Computed values

Crystal  Space group  Case  Theory  Average DOS within approximately ±0.4 eV of the Fermi level [states/eV per atom]
IrPb  Cmcm  -  vdW-DF-cx  0.693
MgZrCoRh  P-42m  on the lattice of MgZrRuRh  r2SCAN+rVV10  0.410